tetragonal La₁₀OSe₁₄ (I4₁/acd, no. 142), on the r2SCAN+rVV10 structure
functional: PBEsol-1/2
theoretical bandgap: 2.76 eV

trirutile cobalt tantalate
functional: PBE+U
electronic dielectric constant: 5.70